Calculated properties

compound  system  functional  result
first transition state in the aqueous cleavage of the Si-N bond of Si(NHSiH3)3-NH2 (a cluster model of silicon nitride) by HF with HCl  3 further explicit waters, etchant at 1 mol/L, its parts already together, associative path; at this point: Si-F forms and H transfer  ωB97M-V/SMD//B3LYP-D4  Si-N Wiberg bond order (bond to the leaving group) 0.53; intrinsic atomic orbital charge on the central Si 1.75 e; intrinsic atomic orbital charge on the leaving N -0.78 e; Si-F Wiberg bond order (forming bond) 0.11
the fifth intermediate in the aqueous cleavage of the Si-N bond of Si(NH2)3-NHSiH3 (a cluster model of silicon nitride) by water (helped by H2SO4)  3 further explicit waters, etchant at 1 mol/L, its parts already together, associative path; at this point: adduct  ωB97M-V/SMD//B3LYP-D4  Si-N Wiberg bond order (bond to the leaving group) 0.68; intrinsic atomic orbital charge on the central Si 1.73 e; intrinsic atomic orbital charge on the leaving N -1.19 e
first intermediate in the aqueous cleavage of the Si-N bond of Si(OSi(OH)3)(OH)2-NHSiH3 (a cluster model of nitride with silica on it) by acid hydrolysis with H3O⁺  3 further explicit waters, etchant at 1 mol/L, associative path; at this point: adduct  ωB97M-V/SMD//B3LYP-D4  Si-N Wiberg bond order (bond to the leaving group) 0.45; intrinsic atomic orbital charge on the central Si 1.88 e; intrinsic atomic orbital charge on the leaving N -0.93 e
third intermediate in the aqueous cleavage of the Si-N bond of Si(NH2)2(OH)-NHSiH3 (a cluster model of silicon nitride) by NH2OH (by its O)  3 further explicit waters, etchant at 1 mol/L, associative path; at this point: adduct  ωB97M-V/SMD//B3LYP-D4  Si-N Wiberg bond order (bond to the leaving group) 0.39; intrinsic atomic orbital charge on the central Si 1.74 e; intrinsic atomic orbital charge on the leaving N -0.93 e
second intermediate in the aqueous cleavage of the Si-N bond of Si(NH2)F2-NH2 (a cluster model of silicon nitride) by acid hydrolysis with H3O⁺  3 further explicit waters, etchant at 1 mol/L, associative path; at this point: adduct  ωB97M-V/SMD//B3LYP-D4  Si-N Wiberg bond order (bond to the leaving group) 0.43; intrinsic atomic orbital charge on the central Si 1.94 e; intrinsic atomic orbital charge on the leaving N -0.78 e; Si-O Wiberg bond order (new bond) 0.70
second transition state in the aqueous cleavage of the Si-N bond of Si(NH2)(OH)2-N(SiH3)2 (a cluster model of silicon nitride) by water  3 further explicit waters, in pure water, associative path; at this point: H transfer  ωB97M-V/SMD//B3LYP-D4  Si-N Wiberg bond order (bond to the leaving group) 0.46; intrinsic atomic orbital charge on the central Si 1.83 e; intrinsic atomic orbital charge on the leaving N -1.18 e
intermediate in the aqueous cleavage of the Si-N bond of Si(NHSiH3)3-NH2 (a cluster model of silicon nitride) by H2PO4⁻  3 further explicit waters, etchant at 1 mol/L, associative path; at this point: adduct  ωB97M-V/SMD//B3LYP-D4  Si-N Wiberg bond order (bond to the leaving group) 0.37; intrinsic atomic orbital charge on the central Si 1.70 e; intrinsic atomic orbital charge on the leaving N -0.77 e; Si-O Wiberg bond order (new bond) 0.51
first transition state for cleavage of the Si-N bond in the silicon nitride cluster model Si(OH)$_2$F-NHSiH$_3$ by aqueous HF$_2$⁻  3 further explicit waters, etchant at 1 mol/L, associative path; at this point: Si-F forms and H transfer  ωB97M-V/SMD//B3LYP-D4  Si-N Wiberg bond order (bond to the leaving group) 0.79; intrinsic atomic orbital charge on the central Si 1.92 e; intrinsic atomic orbital charge on the leaving N -1.20 e; Si-F Wiberg bond order (forming bond) 0.14
Si(NH$_2$)$_2$F-NHSiH$_3$ cluster model of silicon nitride at the third transition state of Si–N cleavage by HF$_2$⁻(aq)  1 further explicit water, etchant at 1 mol/L, associative path; at this point: Si-F forms  ωB97M-V/SMD//B3LYP-D4  Si-N Wiberg bond order (bond to the leaving group) 0.66; intrinsic atomic orbital charge on the central Si 1.85 e; intrinsic atomic orbital charge on the leaving N -1.21 e; Si-F Wiberg bond order (forming bond) 0.17
first transition state (TS1) for breaking the Si-N bond of the Si3N4 model cluster Si(NHSiH$_3$)(OH)$_2$-NHSiH$_3$ with HF in water  3 further explicit waters, etchant at 1 mol/L, associative path; at this point: Si-F forms  ωB97M-V/SMD//B3LYP-D4  Si-N Wiberg bond order (bond to the leaving group) 0.82; intrinsic atomic orbital charge on the central Si 1.86 e; intrinsic atomic orbital charge on the leaving N -1.19 e; Si-F Wiberg bond order (forming bond) 0.14
the fourth transition state in the aqueous cleavage of the Si-N bond of Si(NH2)2F-NHSiH3 (a cluster model of silicon nitride) by water (helped by acetic acid)  3 further explicit waters, etchant at 1 mol/L, associative path; at this point: Si-N breaks  ωB97M-V/SMD//B3LYP-D4  Si-N Wiberg bond order (bond to the leaving group) 0.19; intrinsic atomic orbital charge on the central Si 1.88 e; intrinsic atomic orbital charge on the leaving N -0.98 e
intermediate in the aqueous cleavage of the Si-N bond of SiH3-NHSiH3 (a cluster model of hydrogen-rich nitride or polysilazane) by water (helped by H3PO4)  3 further explicit waters, etchant at 1 mol/L, associative path; at this point: adduct  ωB97M-V/SMD//B3LYP-D4  Si-N Wiberg bond order (bond to the leaving group) 0.39; intrinsic atomic orbital charge on the central Si 0.94 e; intrinsic atomic orbital charge on the leaving N -0.94 e; Si-O Wiberg bond order (new bond) 0.43
the second intermediate in the aqueous cleavage of the Si-N bond of Si(NHSiH3)2F-NHSiH3 (a cluster model of silicon nitride) by water (helped by H3PO4)  3 further explicit waters, etchant at 1 mol/L, associative path; at this point: adduct  ωB97M-V/SMD//B3LYP-D4  Si-N Wiberg bond order (bond to the leaving group) 0.81; intrinsic atomic orbital charge on the central Si 1.79 e; intrinsic atomic orbital charge on the leaving N -1.17 e; Si-O Wiberg bond order (new bond) 0.47
fifth transition state in the aqueous cleavage of the Si-N bond of Si(NH2)2F-N(SiH3)2 (a cluster model of silicon nitride) by water (helped by H3PO4)  3 further explicit waters, etchant at 1 mol/L, associative path; at this point: H transfer  ωB97M-V/SMD//B3LYP-D4  Si-N Wiberg bond order (bond to the leaving group) 0.61; intrinsic atomic orbital charge on the central Si 1.79 e; intrinsic atomic orbital charge on the leaving N -1.32 e
second saddle point along the path for aqueous-phase Si–N cleavage by HF$_2$⁻ in a Si(OH)$_3$–N(SiH$_3$)$_2$ cluster representing silicon nitride  3 further explicit waters, etchant at 1 mol/L, associative path; at this point: H transfer  ωB97M-V/SMD//B3LYP-D4  Si-N Wiberg bond order (bond to the leaving group) 0.48; intrinsic atomic orbital charge on the central Si 1.86 e; intrinsic atomic orbital charge on the leaving N -1.26 e
first transition state for cleavage of the Si-N bond in the silicon nitride cluster model Si(OH)₃-NHSi(OH)₃ by aqueous HF₂⁻  3 further explicit waters, etchant at 1 mol/L, associative path; at this point: Si-F forms  ωB97M-V/SMD//B3LYP-D4  Si-N Wiberg bond order (bond to the leaving group) 0.54; intrinsic atomic orbital charge on the central Si 1.90 e; intrinsic atomic orbital charge on the leaving N -1.00 e; Si-F Wiberg bond order (forming bond) 0.20
the first intermediate in the aqueous cleavage of the Si-N bond of SiF3-NHSiH3 (a cluster model of silicon nitride) by water (helped by H3PO4)  3 further explicit waters, etchant at 1 mol/L, associative path; at this point: adduct  ωB97M-V/SMD//B3LYP-D4  Si-N Wiberg bond order (bond to the leaving group) 0.75; intrinsic atomic orbital charge on the central Si 1.96 e; intrinsic atomic orbital charge on the leaving N -1.18 e; Si-O Wiberg bond order (new bond) 0.60
the second intermediate in the aqueous cleavage of the Si-N bond of Si(OH)2-NH in the ring Si(OH)2NH(SiH2NH)3 (a cluster model of silicon nitride) by HF  3 further explicit waters, etchant at 1 mol/L, associative path; at this point: adduct  ωB97M-V/SMD//B3LYP-D4  Si-N Wiberg bond order (bond to the leaving group) 0.41; intrinsic atomic orbital charge on the central Si 1.84 e; intrinsic atomic orbital charge on the leaving N -0.95 e; Si-F Wiberg bond order (new bond) 0.48
fourth transition state in the aqueous cleavage of the Si-N bond of Si(NH2)F2-NH2 (a cluster model of silicon nitride) by water  3 further explicit waters, in pure water, associative path; at this point: Si-N breaks  ωB97M-V/SMD//B3LYP-D4  Si-N Wiberg bond order (bond to the leaving group) 0.04; intrinsic atomic orbital charge on the central Si 2.01 e; intrinsic atomic orbital charge on the leaving N -0.87 e
the first transition state in the aqueous cleavage of the Si-N bond of Si(OH)3-N(SiH3)2 (a cluster model of silicon nitride) by HF with acetic acid  3 further explicit waters, etchant at 1 mol/L, its parts already together, associative path; at this point: Si-F forms  ωB97M-V/SMD//B3LYP-D4  Si-N Wiberg bond order (bond to the leaving group) 0.75; intrinsic atomic orbital charge on the central Si 1.86 e; intrinsic atomic orbital charge on the leaving N -1.33 e; Si-F Wiberg bond order (forming bond) 0.17
first transition state in the aqueous cleavage of the Si-N bond of SiF3-N(SiH3)2 (a cluster model of silicon nitride) by two HF  3 further explicit waters, etchant at 1 mol/L, its parts already together, associative path; at this point: Si-F forms and 2 H transfers  ωB97M-V/SMD//B3LYP-D4  Si-N Wiberg bond order (bond to the leaving group) 0.82; intrinsic atomic orbital charge on the central Si 2.03 e; intrinsic atomic orbital charge on the leaving N -1.35 e; Si-F Wiberg bond order (forming bond) 0.12
the first transition state in the aqueous cleavage of the Si-N bond of Si(OH)3-NH2 (a cluster model of silicon nitride) by acetic acid  3 further explicit waters, etchant at 1 mol/L, associative path; at this point: Si-O forms  ωB97M-V/SMD//B3LYP-D4  Si-N Wiberg bond order (bond to the leaving group) 0.56; intrinsic atomic orbital charge on the central Si 1.91 e; intrinsic atomic orbital charge on the leaving N -0.80 e; Si-O Wiberg bond order (forming bond) 0.07
second intermediate in the aqueous cleavage of the Si-N bond of Si(NHSiH3)2(OH)-NHSiH3 (a cluster model of silicon nitride) by HF with H3PO4  3 further explicit waters, etchant at 1 mol/L, its parts already together, associative path; at this point: adduct  ωB97M-V/SMD//B3LYP-D4  Si-N Wiberg bond order (bond to the leaving group) 0.41; intrinsic atomic orbital charge on the central Si 1.76 e; intrinsic atomic orbital charge on the leaving N -0.93 e
third intermediate in the aqueous cleavage of the Si-N bond of Si(NH2)2(OH)-NHSiH3 (a cluster model of silicon nitride) by water (helped by H3PO4)  3 further explicit waters, etchant at 1 mol/L, associative path; at this point: adduct  ωB97M-V/SMD//B3LYP-D4  Si-N Wiberg bond order (bond to the leaving group) 0.67; intrinsic atomic orbital charge on the central Si 1.75 e; intrinsic atomic orbital charge on the leaving N -1.19 e